Calculated properties

ωB97M-V//ωB97X-D3(BJ) gives gaseous Si(OH)4 (name: tetrahydroxysilane) (remark: not checked against measurements; unsure, as CCSD(T) disagrees) a VIE of 11.82 eV.

PBEsol ΔSCF on r2SCAN+rVV10 geometries gives an O atom (in C5H2F6O2; bonded to C, and to Si of the surface; accepting an H bond from O) of reacted hexafluoroacetylacetone (enol) (inserted into a surface Si-Si bond) on (OH + H)/Si(100)-(2×1) (one pair per dimer, all OH on one side of the row) (θ = 0.85 nm⁻²) (remark: not checked against measurements; other products may be lower) a core-level O 1s binding-energy shift (relative to O bonded to C in gaseous Hhfac) of -2.12 eV.

LAK ΔSCF on r2SCAN geometries predicts that a Hf atom (bonded to 7 O at 2.01 to 2.23 Å; 3.4 Å from the defect's centre; 3.7 Å into the monoclinic HfO2(010) from the electrode's outer plane) at La on Hf's site (3.0 Å into the monoclinic HfO2(010) from the electrode's outer plane) in a stack of m-HfO2(010) with TiN(001) top and bottom electrodes and 7.5 additional O atoms per nm² (remark: atoms' shifts narrowly missed their lab check; one small model of the interface; includes a wider rearrangement of the stack; the frozen core made Hf's shifts 21% too large in test molecules) has a Hf 4f chemical shift relative to the same atom in the absence of the defect of -0.70 eV.

HISS predicts that the V_In-Li_Zn complex in InGaZnO4 [#10] (ordered cation arrangement, at the In site with 6 O nearest neighbours, mean distance 2.19 Å, net magnetization 2 μB in charge state 0 and 1 μB in charge state -1) (remark: the same atoms are lower as another defect) has a mass-weighted displacement ΔQ between charge states 0 and -1 of 3.19 amu^½ Å and a maximum atomic displacement between charge states 0 and -1 of 0.22 angstrom.

HISS gives a-Al2O3/a-In3GaZn2O8 interface with a nearby oxygen vacancy (2.2 Å into the amorphous Al2O3 from interface 1, total charge +1, reaction: H in the O vacancy → the vacancy + H on a nearby anion) (remark: one path at one site in one model; an end point may not be fully relaxed; more than one step, with one saddle converged; the products have a lower arrangement; not checked against measurements) an activation energy for the reverse reaction, Ea,r of 2.76 eV.

transition-state theory on r2SCAN+rVV10 gives the etch step (*O)3Si(OSi(CH3)3) + HF(g) → (*O)3SiF + Si(CH3)3(OH)(g) (HF replacing OSi(CH3)3) on amorphous SiO2 with 2.1 OSiMe3 and 2.1 OH per nm² (at the Si that starts bonded to O at 1.59, O at 1.61, O at 1.65 and O at 1.65 Å, whose 1.59 Å bond breaks, 1.45 nm² cell) (remark: this method missed its lab check on barriers; one patch of a glass that a learned potential made; one site of one small amorphous model) a log₁₀ of the barrier-crossing rate (s⁻¹ per free site) from the gas phase at 25 °C and 1 Torr of -7.1, a log₁₀ of the barrier-crossing rate (s⁻¹ per free site) from the gas phase at 250 °C and 1 Torr of -2.9, a log₁₀ of the barrier-crossing rate (s⁻¹ per free site) from the gas phase at 600 °C and 1 Torr of -0.6, a decadic logarithm of the barrier-crossing rate constant in s⁻¹ from the adsorbed state at 25 °C of -4.5, a decadic logarithm of the barrier-crossing rate constant in s⁻¹ from the adsorbed state at 250 °C of 2.9 and a decadic logarithm of the barrier-crossing rate constant in s⁻¹ from the adsorbed state at 600 °C of 6.9.

r2SCAN+rVV10 gives single Li atom on freestanding GaS monolayer with one S vacancy in the top S layer (remark: not checked against measurements) a permeation barrier through the sheet from the upper side, relative to the adsorption site where the atom lands of 1.52 eV and a permeation barrier through the sheet from the lower side, relative to the adsorption site where the atom lands of 1.66 eV.

rev-vdW-DF2 gives Ti(CH3)2* on Si-terminated TiSi(210) (cell axes b < c < a) a sum of net atomic Bader charges over the adsorbate of 0.08 e, an adsorption-induced work function change at a coverage of one adsorbate per 0.97 nm² of -0.63 eV and a highest unscaled harmonic adsorbate frequency ω_max of 2929 cm-1.

transition-state theory on rev-vdW-DF2//r2SCAN+rVV10 predicts that the reaction [C4H7O]* + MoOCl4 → Cl* + [C4H7O]MoOCl3* at a full inhibitor layer of butanal (bound by butanal → C4H7O* + ½ H2; 5.6 per nm²) on clean TiN(100) surface (cell footprint 1.78 nm², gas pressure set to 10 Pa) (remark: not checked against measurements; each molecule is taken to wait as the bound ion; no saddle was found; the adsorbed precursor is ionized, so this holds only at about one per cell; the product can fall back, so it assumes a further step that takes 1 s; the products lie above the transition state; with estimated vibrations) has a log10(net TOF / s⁻¹) at 250 °C, without competing reactions of -12.4, a log10(net TOF / s⁻¹) at 400 °C, without competing reactions of -12.9 and a log10(net TOF / s⁻¹) at 550 °C, without competing reactions of -13.3.

rev-vdW-DF2 predicts that a layer of adsorbed CH3C on N-terminated ε-TaN(10-11) (A = 1.12 nm²) has a φ (coverage 6.3 nm⁻²) of 3.98 eV, an adsorbate Bader charge, averaged over the adlayer, at 6.3 adsorbates/nm² of -0.64 e, a φ (coverage 7.1 nm⁻²) of 3.74 eV and an adsorbate Bader charge, averaged over the adlayer, at 7.1 adsorbates/nm² of -0.53 e.

transition-state theory on rev-vdW-DF2//r2SCAN+rVV10 gives the reaction N-H* + PH2(tBu) → N-PH2* + isobutane (PH2(tBu) = (tert-butyl)phosphine) on amorphous Si2N2O with 1.7 NH2, 3.4 OH and 3.4 NH per nm² (1.18 nm² cell, gas at 10 Pa) (remark: this method missed its lab check on sticking probabilities; its edge-sharing tetrahedra may be unusually reactive; one patch of a glass that a learned potential made; the slab has a lower form; with estimated vibrations) a log10(net TOF / s⁻¹) at 150 °C, without competing reactions of -31.3, a log10(net TOF / s⁻¹) at 250 °C, without competing reactions of -25.4, a log10(net TOF / s⁻¹) at 350 °C, without competing reactions of -21.4 and a log10(net TOF / s⁻¹) at 450 °C, without competing reactions of -18.5.

PBEsol + Kubo-Greenwood predicts that randomly placed interstitial H atoms in IrAl [Pm-3m] (2.8 per 100 lattice sites, atoms at rest, averaged over directions) (remark: not checked against measurements; over 15% unsure, as the sampled cells differ; the extrapolation to zero broadening is over 20% unsure; spin-orbit coupling, which is left out, would probably raise it) has a ρ0 of 20.9 μΩ cm and a ρ_res/c (c = defect concentration) of 7.4 μΩ cm per % of sites.

CCSD(T)//ωB97X-D3(BJ) predicts that the gas-phase dissociative electron attachment e⁻ + GaH(OEt) → GaH⁻ + OEt (remark: not checked against measurements; a structure keeps a stray imaginary mode) has a thermochemical reaction threshold ΔE(0 K) of 2.24 eV.

r2SCAN ΔSCF on r2SCAN+rVV10 geometries predicts that a Si atom (in C9H24NO3Si, which has no bond to the surface; bonded to 3 O and C) of reacted (3-aminopropyl)triethoxysilane (turned into C9H24NO3Si (with H from the slab, with no bond to the surface)) on Ru(0001) fully covered with fcc-site H (θ = 0.63 nm⁻²) (remark: not checked against measurements; other products may be lower; the hole is probably overscreened in this small cell) has a core-level Si 2p3/2 binding-energy shift (relative to Si bonded to 3 O and C in gaseous APTES, after adding the adsorbate-free surface's work function) of 0.80 eV and a final-state (screening) part of the Si 2p3/2 shift (relative to Si bonded to 3 O and C in gaseous APTES, after adding the adsorbate-free surface's work function) of -1.11 eV.

CCSD(T)//ωB97X-D3(BJ) gives electron-impact ion-pair formation from gas-phase Mo(CO)(N2) producing Mo(N2)⁻ and CO⁺ (remark: not checked against measurements; a ground state's spin is unsure) a thermochemical reaction threshold ΔE(0 K) of 14.29 eV.

scalar-relativistic Hartree-Fock gives an isolated Ti⁰–Zn⁰ atom pair (most stable electronic state found, E = 0 for the dissociated atoms) (remark: not checked against measurements) an energy relative to the separated atoms at R = 1.8 Å of 5.782 eV, an energy relative to the separated atoms at R = 2 Å of 3.347 eV, an energy relative to the separated atoms at R = 2.2 Å of 1.988 eV and an energy relative to the separated atoms at R = 2.4 Å of 1.286 eV.

r2SCAN+rVV10 gives dimethylbis(methylcyclopentadienyl)hafnium adsorbed on AlN(0001) with θ(NH2) = 0.75 and θ(NH3) = 0.25 per top-layer Al atom (supercell area of 1.00 nm²) (remark: not checked against measurements; the polar slab has an unscreened field) an adsorption energy for molecular (undissociated) adsorption, negative if favourable of -0.74 eV.

r2SCAN meta-GGA predicts that a Ga atom (bonded to 4 O; 3.80 Å from the defect) at an O vacancy holding one H (charge -1; as H on metal; the missing O was bonded to 1 In, 2 Ga and 1 Zn; nearest metals Zn at 1.5 Å, Ga at 1.8 Å, Ga at 2.1 Å, Zn at 2.6 Å and In at 3.6 Å) in amorphous In-Ga-Zn oxide (In:Ga:Zn = 2:3:1) (remark: such values missed their lab check; a learned potential made the glass; metals trap two of the electrons, and in HSE06 such forms are almost never as stable as charge +1) has a ⁷¹Ga NMR quadrupolar coupling parameter C_Q of 17.1 MHz and a quadrupolar asymmetry of 0.82.

scalar-relativistic r2SCAN gives an isolated Li⁰–Br⁰ atom pair (lowest electronic state found, interaction energy divided by the bare nuclear Coulomb repulsion) (remark: not checked against measurements) an interatomic screening function at 0.1 Å separation of 0.487, an interatomic screening function at 0.125 Å separation of 0.423, an interatomic screening function at 0.15 Å separation of 0.368, an interatomic screening function at 0.2 Å separation of 0.280, an interatomic screening function at 0.25 Å separation of 0.219 and an interatomic screening function at 0.3 Å separation of 0.177.

ωB97M-V/C-PCM//B3LYP-D4 gives the aqueous oxidation of the Si-H bond of SiH-H on an edge of a ten-atom cage cut from silicon and capped with H, as on a (100) face (a cluster model of silicon) by H2O2 (3 more waters included explicitly, 1 mol dm⁻³ etchant, oxidation proceeds stepwise) (remark: this method missed its lab check; the change with temperature is unreliable) a log10 of the Eyring rate constant per bond (s⁻¹) at 80 °C and 1 M etchant of -9.8.

harmonic transition-state theory on r2SCAN+rVV10//rev-vdW-DF2 gives Al(CH3)3Cl* + RhCl2* → Al(CH3)2Cl* + Rh(CH3)Cl2* on Rh(111) (remark: the same calculation in rev-vdW-DF2 missed its lab check on barriers; a pose with a barely broken bond is lower; only an estimate, as no saddle converged; the slab's lower magnetic state isn't used; further bonds break past the saddle) a log10 of the forward reaction rate per site in s⁻¹ at unit coverages and 200 °C of 10.2, a log10 of the forward reaction rate per site in s⁻¹ at unit coverages and 300 °C of 10.5 and a log10 of the forward reaction rate per site in s⁻¹ at unit coverages and 400 °C of 10.7.

PBEsol + non-self-consistent spin-orbit coupling on rescaled r2SCAN geometries predicts that an isolated 1.75 nm thick (0001) slab of MoP [#187] (11-atomic-layer slab, Mo termination on both surfaces, ordered N overlayer adsorbed on the upper one at a coverage of 5.5 atoms/nm², 300 K, current ∥ [11-20]) (remark: not checked against measurements) has a ballistic conductance per unit width of 10.5 G₀/nm, a Sharvin conductance per unit cross section GSh/A of 0.466 ×10¹⁵ S/m², a ballistic conductance per unit area relative to bulk of 0.743, a conductivity relative to bulk at the same constant relaxation time of 0.397 and a ballistic conductance ratio G/G_clean (same crystallographic direction) of 0.760.

ωB97M-V/SMD//B3LYP-D4 gives the first intermediate in the aqueous cleavage of the Si-N bond of SiH(NH2)2-NHSiH3 (a cluster model of hydrogen-rich nitride or polysilazane) by F⁻ (3 further explicit waters, etchant at 1 mol/L, associative path; at this point: adduct) a Si–N(leaving group) Wiberg bond index of 0.73, an IAO partial charge of the central Si of 1.54 e, an IAO-derived partial atomic charge on the N being displaced of -1.19 e and a new-bond Si–F Wiberg index of 0.38.

harmonic transition-state theory on optB88-vdW//rev-vdW-DF2 gives the bond scission of adsorbed CH2C(CH2)O that gives CH2C(CH)O* and H* on iridium (111) (remark: the same calculation in rev-vdW-DF2 missed its lab check on barriers) a log10 of the forward rate constant in s⁻¹ at 200 °C of 3.0, a log10 of the forward rate constant in s⁻¹ at 300 °C of 4.9, a log10 of the forward rate constant in s⁻¹ at 400 °C of 6.3 and a log10 of the reverse rate constant in s⁻¹ at 300 °C, per site at unit coverages of 7.9.

HSE06 hybrid DFT predicts that C on O's site next to N on O's site in monoclinic HfO2 [P21/c] (charge +2, spin 1/2, on the O site with 3 Hf at a mean 2.08 Å and the O site with 3 Hf at a mean 2.08 Å, about C1 symmetry, nucleus: C with 1 N at 1.24 Å and 2 Hf at 2.27 to 2.38 Å, part of the defect and with the most spin) has a smallest-magnitude principal component of the carbon-13 HFC tensor of -20.6 MHz, an intermediate-magnitude principal value of the ¹³C hyperfine tensor of -21.8 MHz, an A(¹³C) principal value (largest in magnitude) of 100 MHz and a part of the ¹³C hyperfine constant a_iso due to core-electron spin polarization of -45.0 MHz.

r2SCAN+rVV10 predicts that the reaction SiMe2(tBu)(NMe2) → SiMe2(tBu)* + NMe2* (SiMe2(tBu)(NMe2) = (tert-butyl)(dimethylamino)dimethylsilane) on bare Cu(111) (0.88 nm² cell) (remark: not checked against measurements) has an E(adsorbed products) − E(separated reactants) of -0.52 eV.

PBEsol + Boltzmann transport with a constant mean free path gives Pd5As [#12] (r2SCAN-optimized geometry with lattice parameters a < b < c) (remark: the same calculation in r2SCAN missed its lab check) a Hall carrier density at 295 K from the absolute value of the average Hall coefficient of 7.37 ×10²² cm⁻³ and a Hall mobility per nm of mean free path at 295 K of 0.537 cm² V⁻¹ s⁻¹.

r2SCAN+rVV10 gives a Pbcn ZrO2 (101) slab in vacuum (8 cation layers) (Miller indices referred to a 5.0 × 5.6 × 5.2 Å cell, 2 H2O adsorbed per 41 Å² surface cell on each side) (remark: not checked against measurements; the Pbcn crystal isn't quite a minimum; it may have no barrier to the lower form; sensitive to the arrangement of H; only metastable; the k-mesh can miss a band edge) a χ (bulk CBM, two-surface average) of 1.98 eV.

r2SCAN+rVV10 gives brookite TiO2:Si (2 Si_Ti in 8 f.u.) (a single unstressed quasi-random cell) (remark: this method missed its lab check; these methods wrongly put other TiO2 phases below rutile; the brookite cell's phonons weren't tested) an E − E_rutile of -19.7 meV per formula unit.

ωB97M-V//ωB97X-D3(BJ) gives gaseous ZnCl2(C2H4) (name: dichloro(ethylene)zinc) (remark: DFT may falsely share the charge between the ion's pieces) an adiabatic minus vertical energy of the cation (relaxed cation is a loose complex of fragments) of -0.95 eV.

HSE06 on r2SCAN+rVV10 geometries predicts that lutetium-doped GaN, hexagonal BN-like polymorph with planarity enforced, 16.7% cation-site doping (wz (0001) in-plane lattice, ε∥ = -3%, 1 SQS, Ga40Lu8N48) (remark: this method missed its lab check) has a theoretical band-gap energy (counting any defect levels) of 2.44 eV.

r2SCAN+rVV10 gives Ca-Ti co-doped wurtzite AlN with 16.7% Ca and 16.7% Ti on the cation sites ((0001) film, biaxial strain ε = +2%, one Al32Ca8Ti8N48 quasirandom cell, no domain walls) (remark: this method missed its lab check) an effective thin-film piezoelectric coefficient d33,f (substrate-clamped, along the surface normal) of 9.43 pm/V.